DFT results

PbPdTh (space group F-43m), substitutional cobalt on the palladium site, 1 out of 8 by GGA-PBEsol => energy of substitution 1.39 eV